At the HSE03 level, tin incorporated on the aluminum sublattice in MoSi2-type AlAu$_2$ (1/16 substitution) shows a near-Fermi-level density of states (DOS, window half-width ≈ 0.4 eV) of 0.203 states/eV per atom.
At the HSE06 level, Cd substituting for In in Mg2Y3In [P-3m1] (16.7% Cd) shows a near-Fermi-level density of states (DOS, window half-width ≈ 0.4 eV) of 0.650 states/eV per atom.
According to LDA, MoCuAl4 [I4/mmm] has a near-Fermi-level density of states (DOS, window half-width ≈ 0.4 eV) of 0.181 states/eV per atom.
According to r2SCAN, gallium incorporated on the gold sublattice in AuCo$_4$Sc [F$\bar{4}$3m] (1/4 substitution) has a near-Fermi-level density of states (DOS, window half-width ≈ 0.4 eV) of 0.877 states/eV per atom, a spin polarization near E$_F$ of -56.45 % and a largest atomic spin magnetic moment of 1.742 μ_B.
According to PBEsol, cobalt incorporated on the iron sublattice in FeZr$_3$ [P4/mmm] (1/8 substitution) has a near-Fermi-level density of states (DOS, window half-width ≈ 0.4 eV) of 1.110 states/eV per atom, a spin polarization near E$_F$ of -0.93 %, a net spin magnetization integrated over the cell of 5.017 μ_B and a largest atomic spin magnetic moment of 0.836 μ_B.
According to PBEsol, a neutral chromium antisite on the cobalt site in CoMn$_2$Cr [P4/mmm] (cell size N$_{atoms}$ = 32) (remark: doubtful) has a near-Fermi-level density of states (DOS, window half-width ≈ 0.4 eV) of 0.820 states/eV per atom, a spin polarization near E$_F$ of 21.45 %, a net spin magnetization integrated over the cell of 34.11 μ_B and a largest atomic spin magnetic moment of 2.246 μ_B.
At the r2SCAN level, PtTi$_{10}$Sb$_5$ [I422] shows a near-Fermi-level density of states (DOS, window half-width ≈ 0.4 eV) of 0.826 states/eV per atom.
According to MS-PBEl, Nb substituting for In (site 2 of 2) in Ti2In5 [P4/mbm] (5% Nb) has a near-Fermi-level density of states (DOS, window half-width ≈ 0.4 eV) of 0.689 states/eV per atom.